DFT results

gaseous CH3CHNCH3, 10 Pa in 100 Pa of N2 by unimolecular rate theory on r2SCAN-D4//PBE0-D3(BJ) (remark: the same calculation in ωB97M-V missed its lab check on main-group rates; faster routes may be missing) → log10 of an upper bound on the total one-step unimolecular decomposition rate in s⁻¹ at 100 °C -20.5, log10 of an upper bound on the total one-step unimolecular decomposition rate in s⁻¹ at 200 °C -12.3, log10 of an upper bound on the total one-step unimolecular decomposition rate in s⁻¹ at 300 °C -7.1, log10 of an upper bound on the total one-step unimolecular decomposition rate in s⁻¹ at 400 °C -3.6, temperature giving an upper bound of 0.01 s⁻¹ on the total first-order rate constant for one-step unimolecular decomposition 460 °C